Al5 Ni1 Rh2 Ru2, (110) surface slab, about 8 Å thick, with Cu for the outermost Ru by DFT (r2SCAN) => D(E) averaged from about 0.2 eV below to about 0.2 eV above EF 0.384 states/eV per atom